Simulation summary

According to r²SCAN, monoclinic TiCr₂S₄ [Cm] has a 11 component of the elastic stiffness tensor in Voigt notation of 115 GPa, a 12 component of the elastic stiffness tensor in Voigt notation of 26.9 GPa, a 13 component of the elastic stiffness tensor in Voigt notation of 45.2 GPa, a 22 component of the elastic stiffness tensor in Voigt notation of 164 GPa, a 23 component of the elastic stiffness tensor in Voigt notation of 44.2 GPa and a 33 component of the elastic stiffness tensor in Voigt notation of 140 GPa.
According to r²SCAN, hexagonal ZnCaSi [P6₃/mmc] has an unscreened free-carrier plasma energy ħω_p of 2.83 eV, a lowest unscreened intraband plasma energy over electric-field directions of 2.24 eV, a lowest plasmon energy of 13.35 eV, an α_s (opaque sample) of 57 %, a light transmittance τ_v of a 10 nm layer of 22 % and a hyperbolic window width of 0.00 eV.
According to r²SCAN, monoclinic K₃LaAs₂O₈ [P2₁] has a computed minimum direct energy gap of 4.90 eV.
At the r²SCAN level, Y2IrSi2 [C2/m] shows a bulk modulus of 116 GPa.
At the r²SCAN level, BaSrMgSn [F-43m] shows a N(E_F) of 0.22 per eV per atom.
According to r²SCAN, trigonal Ga₂Pt₂YLa [P3̄m1] has a position of the reflectivity dip of 450 nm and a dip reflectance of 36 %.
According to r²SCAN, monoclinic Au₆Cu₂Pd [C2/m] has a resistivity × MFP, worst axis of 11.4 ×10⁻¹⁶ Ω m².
According to HSE06, orthorhombic Cu₄BaSe₃ [Cmcm] has a computed minimum direct energy gap of 0.88 eV, a computed band gap in the presence of spin-orbit coupling of 0.67 eV and a computed direct gap E_g,dir with spin-orbit coupling included of 0.86 eV.
According to r²SCAN, LaAuSi [I-4m2] has a formation energy of -0.90 eV per atom.
At the r²SCAN level, tetragonal InSb₄F₁₃ [I4̄] shows a Sb 5p orbital occupancy per atom of 1.2, a VBM-referenced center of mass of the occupied Sb 5p partial DOS of -4.41 eV, a F 2p orbital occupancy per atom of 5.6 and a VBM-referenced center of mass of the occupied F 2p partial DOS of -4.09 eV.
At the r²SCAN level, rhombohedral NpCa₃O₆ [R3̄] shows an abs(m_spin) on Np (SOC) of 0.95 Bohr magnetons.
At the r²SCAN level, monoclinic Ru₂Y₂Ge [C2/c] shows an absorptive part of the interband relative permittivity at 3 eV of 18 and an absorptive part of the interband relative permittivity at 5 eV of 8.5.
At the r2SCAN+rVV10 level, Y6InAs2Te3 [C2/m] shows a bulk modulus of 68 GPa.
At the HSE06 level, orthorhombic C₁₅H₉N [Fdd2] shows a computed VBM–CBM gap of 2.95 eV.
At the r²SCAN level, monoclinic Y₆GeSe₃S₂ [C2/m] shows a nearest-neighbour bond length d(Y–Ge) of 2.79 angstrom, a nearest-neighbour bond length d(Y–S) of 2.79 angstrom and a nearest-neighbour bond length d(Y–Se) of 2.93 angstrom.
At the r2SCAN+rVV10 level, triclinic HfTlPS₅ [P1̄] shows an EFG V_zz (P) of -2.93 ×10²¹ V/m² and a η_Q(P) of 0.72.